First-principles data

Calculations on gaseous MgCpPh⁻ (doublet, anion of: (cyclopentadienyl)(phenyl)magnesium) with ωB97X-D3(BJ) yield a length of the shortest bond between central Mg and ligand C of 2.168 Å, a longest centre–ligand distance r_max(Mg–C) of 2.476 Å and a θ(C-Mg-Cp) of 124 degrees.